DFT results

At the r²SCAN-D4//ωB97X-D3(BJ) level, the bimolecular gas-phase abstraction step O + Pt(CH3)2(CO)2 → Pt(CH2)(CH3)(CO)2 + OH (remark: the same calculation in ωB97M-V missed its lab check on transition metals' reaction enthalpies) shows an enthalpy of reaction at 298 K of -47.7 kJ mol⁻¹.

At the HSE06 ΔSCF level, an O atom (bonded to 2 Si at 1.67 to 1.69 Å and 1 Hf at 2.48 Å; 0.6 Å into the amorphous SiO2 from the SiO2/HfO2 interface nearest the channel's lower face) in a stack of HfO2/SiO2 on strained Si0.5Ge0.5(001) with the in-plane lattice constant of Si (remark: atoms' shifts narrowly missed their lab check; one small model of the interface; the alloy is an ordered stand-in) shows an O 1s binding energy shift with respect to the average peak position within the amorphous SiO2 on the upper surface of the channel of 0.51 eV.

At the r²SCAN on HSE06 geometries level, a Cu-for-La substitution in hexagonal La2O3 (charge -1, spin 1/2, about Cs symmetry, nucleus: La with 7 O at 2.33 to 2.95 Å, 4.01 Å from the atom with the most spin) (remark: hardly checked against measurements for such a metal; the isotropic part lacks core polarization) shows a ¹³⁹La Fermi contact hyperfine coupling of 6.35 MHz and an axial component T of the ¹³⁹La A-tensor (A∥ = a_iso + 2T) of 2.28 MHz.

At the optB88-vdW on rev-vdW-DF2 geometries level, an ordered monolayer of the thiol C6H6S (R-SH → RS* + ½ H2, R = phenyl) on pristine Al(111) (Γ = 4.84 molecules nm⁻², 2/cell) (remark: not checked against measurements; noisy by about 0.05 eV) shows a surface work function prior to functionalisation of 4.21 eV.